Computed values

B3LYP-D4/C-PCM run on HF₂⁻-induced Si–Si cleavage of SiH(SiH₃)₂-SiH₃ in water (cluster model for Si), 3 additional explicit H₂O, etchant at 1 mol L⁻¹, associative reaction path (remark: this method missed its lab check) finished: Gibbs free energy at 25 °C of the upper point relative to the lower point (points taken from the ωB97M-V barrier) = 132.7 kJ/mol
r²SCAN+rVV10//rev-vdW-DF2 run on loss of one O atom from adsorbed MoO₂Cl₂ to the Mo(110) surface, leaving MoOCl₂* and O*, at an oxygen precoverage of 6.2 atoms per nm², surface cell area 1.12 nm² (remark: the same calculation in rev-vdW-DF2 missed its lab check on clean surfaces' barriers; the layer rearranges into a higher form than its reference, and a lower one may exist; an adsorbed state may be short-lived) finished: Ea,rev (from separately adsorbed products) = 0.67 eV
scalar-relativistic PBE0 run on Ga–Lu pair (neutral atoms, isolated), lowest-energy state found, separate α and β spatial orbitals (remark: unlike r2SCAN's) finished: net number of unpaired electrons at 0.9 Å = 4
HSE06 (partly with r²SCAN force constants) + T-matrix and Boltzmann transport run on β-Si₃N₄, Al_{Si}, defects of charge -1 at 1×10²⁰ cm⁻³, no scattering by free electrons or holes, mean over crystal directions (remark: the same calculation in r2SCAN missed its lab check on dopants that give free carriers; this method makes the pure crystal's conductivity far too high) finished: lattice thermal conductivity at room temperature with defect scattering from the mass difference only = 204 W/mK
DFT (r2SCAN) run on Ta at the Σ11 (113)[1-10] symmetric tilt grain boundary in fcc Rh, occupying Rh lattice sites, 8.35 solutes per nm² (remark: the solute's site lies off the boundary plane) finished: minimum Ta-Rh internuclear distance = 2.54 Å, minimum Ta-Ta distance = 2.69 Å, Bader partial charge on the Ta solute = 1.27 e, grain boundary expansion relative to the clean boundary, measured along the boundary normal = 0.15 Å
r²SCAN on r²SCAN+rVV10 geometries run on polar o-phase (Pca21) HfO₂ (010) film with 2 layers of metal ions and vacuum on both sides, c-axis polarization, 2 H₂O added to each side of the slab, in-plane cell area 26 Å² (remark: not checked against measurements) finished: excess energy over the bulk monoclinic (P21/c) polymorph and free H₂O molecules at 0 K = -47.2 meV per cation, bulk energy difference ΔE, parent phase minus monoclinic (P21/c) phase = 61.7 meV per cation
r²SCAN with a full core hole run on amorphous In-Ga-Zn-O (In:Ga:Zn = 1:3:2), O atom (neighbours Ga at 1.85 Å (which has 4 O), Zn at 1.92 Å (4 O), Zn at 1.93 Å (4 O)), quenched, defect-free, sample ID 2, 1 eV broadening applied, energy calibrant: measured ZnO peak (remark: such values missed their lab check; a learned potential made the glass) finished: rising-edge energy at 0.25 Mb in the O K-edge absorption spectrum = 531.89 eV, center of gravity of the O K-edge absorption from 528 to 548 eV = 538.69 eV, E_peak (O K-edge XAS, peak 1 of 2) = 534.3 eV, O K-edge NEXAFS peak energy (2nd peak out of 2) = 543.5 eV
HSE06 on r²SCAN geometries run on InGaZnO₄ (amorphous), Ga atom (bonded to 4 O; 3.61 Å from the defect) at interstitial H (charge -1; as a hydroxyl; nearest metals Ga at 2.5 Å, In at 2.7 Å, In at 2.9 Å, In at 2.9 Å and Zn at 3.0 Å) (remark: such values missed their lab check; a learned potential made the glass; it may ionize in a larger cell; metals trap two of the electrons, and in HSE06 such forms are almost never as stable as charge +1; includes a lasting rearrangement of the glass) finished: gallium-71 quadrupolar coupling C_Q = 26.7 MHz
HSE06 on r²SCAN+rVV10 geometries run on Al-doped polar orthorhombic Hf₀.₅Zr₀.₅O₂ (Pca2₁) with Al on 6.25% of cation sites and charge-compensating vacancies on 1.56% of O sites, (001) film, in-plane biaxial strain -1%, a single quasi-random Hf₁₅Zr₁₅Al₂O₆₃ configuration, best (lowest) unconstrained path found for reversing P in 32 f.u. (remark: not checked against measurements) finished: switching barrier Eb = 27.6 meV per formula unit
DFT (r2SCAN) run on Cu in Fm-3m, Si on Cu's site (remark: not checked against measurements) finished: heat of solution of Si from bulk silicon = -0.29 eV
r²SCAN+rVV10 run on Al,Nb-codoped polar orthorhombic HfO₂ (Pca2₁) with 3.12% Al and 3.12% Nb on the cation sites, zero stress, single Hf₃₀AlNbO₆₄ SQS cell, homogeneous polarization switching with polar and spacer layers interchanged finished: transition-state cell volume normalised by the number of cation sites = 34.82 Å³, calculated band-gap energy (at the transition state) = 3.9 eV
DFT (r2SCAN) run on Al3Sc in Pm-3m, Fe migration by the vacancy mechanism, on Al's site, paired with a vacancy of Al (remark: not checked against measurements) finished: vacancy–solute binding energy, positive for attraction = -0.07 eV
r²SCAN ΔSCF on r²SCAN+rVV10 geometries run on SiO₂(101) (α-cristobalite, single SiOH: 4.9 nm⁻²), O atom (in C2H6InO3; bonded to C, O and In) of the adsorbed product of the step O-InMe2* + O3 → O-InMe(OOOMe)* (earlier: InMe3 binds at O-H and loses Me as CH4), coverage 0.61 × 10¹⁴ cm⁻² (remark: its lab check passed, but had no case like this; the product may have lower forms) finished: O 1s XPS binding energy referred to the vacuum level of the surface before adsorption and calibrated to a single measured peak = 539.48 eV, ΔBE(O 1s) vs. the substrate peak = 1.51 eV, initial-state contribution to the O 1s core-level shift relative to the substrate peak = 2.09 eV, final-state (screening) contribution to the O 1s binding energy shift from the substrate line = -0.58 eV
ωB97X-D3(BJ) run on gaseous SiH3(NSi2H6)⁻, doublet, anion of: trisilylamine (TSA) (remark: the ion is at best metastable) finished: E_ZPE = 2.157 eV
harmonic transition-state theory on RPBE//rev-vdW-DF2 run on surface reaction CH₂OH_ads → CH₂_ads + OH_ads on C54 TiSi₂(111), Si termination finished: log10 of the forward rate constant in s⁻¹ at 200 °C = 6.1, log10 of the forward rate constant in s⁻¹ at 300 °C = 7.3, log10 of the forward rate constant in s⁻¹ at 400 °C = 8.2, log₁₀(k_−1/s⁻¹), reverse step, per site with θ = 1 for each reacting adsorbate, T = 300 °C = -0.9
r²SCAN+rVV10 run on wurtzite Al0.75Sc0.25N with Y on 2.08% of the cation sites, stress-free, one quasi-random Al35Sc12YN48 cell, lowest unconstrained path found for polarization reversal in 48 formula units (remark: not checked against measurements) finished: switching barrier Eb = 73.8 meV per formula unit
r²SCAN-D4/SMD//B3LYP-D4 run on the aqueous oxidation of the Si-Si bond of Si(SiH3)(PH2)(OH)-SiH3 (a cluster model of silicon with phosphorus) by HO2⁻, 3 further explicit waters, etchant at 1 mol/L, multistep oxidation (remark: this method missed its lab check; the change with temperature is unreliable) finished: log10 k (Eyring, per bond, k in s⁻¹, 80 °C, 1 M etchant) = 6.9
DD-RSH-CAM run on α-As₂Te₃ in C2/m, no. 12, Ge_{As}, 4i lattice site, nearest-neighbour shell of 6 Te atoms, mean separation 2.87 Å (remark: a charge may not be stable; this method missed its lab check) finished: highest stable charge q = 1 e
rev-vdW-DF2 run on Al(C₂H₅)F adsorbate on the Al/Ir-terminated IrAl(110) facet finished: d_Al–F of the adsorbed species = 1.83 Å
LC-ωPBE-D3(BJ)/SMD//B3LYP-D4 run on rupture of the Si–N linkage upon OH⁻ attack on Si(NHSiH₃)₂F–NHSiH₃ (a molecular model of silicon nitride) in aqueous media, 3 additional explicit H₂O, etchant at 1 mol L⁻¹, associative reaction path (remark: this method missed its lab check) finished: G_rel of the reactant complex (RC) at 25 °C, with the infinitely separated reactants set to zero = 35.2 kJ/mol, activation free energy ΔG‡ from the isolated reactants to TS1 at 25 °C (H transfer with formation of the Si-O bond) = 59.2 kJ/mol, Gibbs free energy at 25 °C of adduct intermediate Int1 referenced to the infinitely separated reactants = -9.3 kJ/mol, ΔG(IM2) relative to isolated reactants (adduct, T = 25 °C) = 26.4 kJ/mol, ΔG(TS3, Si–N cleavage + H transfer) vs. separated reactants at 25 °C = 28.3 kJ/mol, relative Gibbs energy of the post-reaction complex (25 °C, separated reactants as zero) = -27.8 kJ/mol
ωB97M-V//ωB97X-D3(BJ) run on SBr + F⁺ + 2e⁻ channel in the electron ionization of gas-phase SFBr (remark: not checked against measurements) finished: thermodynamic threshold energy at 0 K = 20.93 eV
PBEsol ΔSCF on r²SCAN+rVV10 geometries run on bare Ru(0001), O atom (bonded to C, and to Ru of the surface; one of 2 alike) of intact adsorbed RuCpEt(CO)2, coverage 0.99 per nm² (remark: its lab check passed, but had no case like this; at best metastable, as a reacted form is lower) finished: binding energy of the O 1s photoemission line (zero at the Fermi level, calibrated using one measured line) = 531.00 eV
DFT (LDA) run on 5L-MoS₂ in the AbA/BaB/AbA/BaB/AbA configuration, site order: bottom to top, uppercase = anion (remark: not checked against measurements; the LDA lacks long-range dispersion) finished: binding energy per pair of adjacent layers = 12.86 meV/Å²
binary-encounter-Bethe (BEB) theory on Hartree-Fock orbitals with an ωB97M-V threshold run on gaseous Ni(NMe2)2, name: bis(dimethylamido)nickel (remark: not checked against measurements; its ionization threshold is unsure; Hartree-Fock's electronic state may differ from DFT's; a ground state's spin is unsure) finished: σ_ion (total, electron impact, 50 eV) = 17.0 Å², σ_ion (total, electron impact, 70 eV) = 18.3 Å², σ_ion (total, electron impact, 100 eV) = 18.1 Å², σ_ion (total, electron impact, 200 eV) = 14.9 Å², σ_ion (total, electron impact, 500 eV) = 9.11 Å², σ_ion (total, electron impact, 1000 eV) = 5.64 Å²